* O at an interstitial site in amorphous Ga-Zn oxide (Ga:Zn = 1:2 at. ratio), at a site where it rests at charge 0 as a peroxide ion, with O bonded to Ga at 1.89 Å, Zn at 1.98 Å, and O bonded to Zn at 1.96 Å, Zn at 1.98 Å: HISS (remark: a learned potential made the glass; not checked against measurements, and a related check on crystals missed; one site in one model; includes a lasting rearrangement of the glass) transition level below conduction band (0/-2) 1.90 eV, transition level above valence band (0/-2) 1.92 eV
* low-density amorphous InGaZnO4 (4.75 g/cm³) with an O vacancy, mean over samples: r2SCAN meta-GGA (remark: a learned potential made the glass; not checked against measurements; the RPA puts such levels lower in energy) transition level below conduction band (+2/0, between each charge's most stable site) 0.00 eV